First-principles data

P/graphene (single adatom) by r2SCAN+rVV10 (remark: not checked against measurements; functionals disagree on its spin) -> adsorption energy relative to the free atom (negative = bound) -0.135 eV
H-passivated Si(001)-(2×1) with −1.5% biaxial in-plane strain, reaction Si2H6(g) + H* → SiH3* + SiH4(g) (exchange with a surface group; the molecule's Si atom gives one of its own H atoms to the leaving group, and takes the surface's) at a surface Si atom, 2.29 nm² surface cell by r2SCAN+rVV10 (remark: not checked against measurements) -> activation energy with respect to the adsorbed reactant 1.85 eV, apparent barrier referenced to separated reactants 1.53 eV, backward barrier from the adsorbed products 1.96 eV, energetic span of the reaction path, desorption included (largest rise from any state to a later one) 1.85 eV
bare NiSi(010), in the setting Pnma, whose b is the shortest axis, O atom (bonded to Mo, and to Si of the surface) of intact adsorbed MoOCl4, coverage 0.89 per nm² by PBEsol ΔSCF on r2SCAN+rVV10 geometries (remark: not checked against measurements; the thin slab distorts; the surface is metastable, as it has a lower form; at best metastable, as a reacted form is lower) -> chemical shift of the oxygen 1s binding energy relative to oxygen bonded to molybdenum in MoOCl4 vapour, corrected by adding the work function of the adsorbate-free surface -3.64 eV
ScGe2 [Cmcm, #63], (011) single crystal, in-plane transport perpendicular to [100], fully diffuse surface scattering (p = 0) by r2SCAN + a Boltzmann size-effect model (remark: not checked against measurements; its bulk resistivity comes from a calculation that missed its lab check) -> thin-film resistivity at 295 K and 5 nm thickness 52.5 μΩ cm, thin-film resistivity at 295 K and 10 nm thickness 41.3 μΩ cm, thin-film resistivity at 295 K and 20 nm thickness 35.5 μΩ cm
Si4O5N2 on a Si(001) substrate, Si dangling bond (backed by three Si, a model of the Pb1 centre) near the interface, 1.0 Å into the Si from interface 2, total charge 0, reaction: Si-H → bare Si + H in a nearby bond by HSE (remark: one path at one site in one model; this method missed its lab check) -> activation energy of the forward reaction 2.50 eV
decomposition of surface-bound CH2CO to surface-bound CH2C and oxygen adatom on Cu(111) by harmonic transition-state theory on RPBE//rev-vdW-DF2 -> log10 of the site-normalized backward rate constant in s⁻¹ at unit coverages, 300 °C 6.5, log10 of the reactive sticking probability at 300 °C -20.5
gaseous Mg(OH)(OEt), name: ethoxo(hydroxo)magnesium by binary-encounter-Bethe (BEB) theory on Hartree-Fock orbitals with an ωB97M-V threshold (remark: not checked against measurements) -> total electron ionization cross section at 70 eV 11.6 Å², total electron ionization cross section at 100 eV 11.5 Å², total electron ionization cross section at 200 eV 9.29 Å², total electron ionization cross section at 500 eV 5.54 Å², total electron ionization cross section at 1000 eV 3.38 Å²
Al2O3 on InGaZnO4 (both amorphous), O atom (bonded to 1 Ga at 1.89 Å, 2 Zn at 2.05 to 2.06 Å and 1 In at 2.29 Å; 2.5 Å from the defect's centre; 5.7 Å into the amorphous InGaZnO4 from the interface) at an O vacancy (charge 0; 6.4 Å into the amorphous InGaZnO4 from the interface) in a stack by HSE06 ΔSCF (remark: atoms' shifts narrowly missed their lab check; one small model of the interface) -> O 1s binding energy shift relative to the average inside the defect-free amorphous InGaZnO4 0.03 eV